DFT results

r2SCAN ΔSCF on r2SCAN+rVV10 geometries gives a surface Mo atom (bonded to 10 Mo, and to Si and Cl of the adsorbate; 0.1 Å above the adsorbate-free surface's top heavy atom; one of 3 alike) beside reacted SiHCl3 (split into SiH (on Mo) and 3 × Cl (on Mo)) on bare Mo(110) surface (surface coverage 0.89 nm⁻²) (remark: its lab check passed, but had no case like this; other products may be lower) a core-level Mo 3d5/2 binding energy (from the Fermi level, calibrated to one measured line) of 227.79 eV, a core-level Mo 3d5/2 binding-energy shift (relative to the substrate's own line) of -0.10 eV, an initial-state part of the Mo 3d5/2 shift (relative to the substrate's own line) of -0.02 eV and a final-state (screening) part of the Mo 3d5/2 shift (relative to the substrate's own line) of -0.08 eV.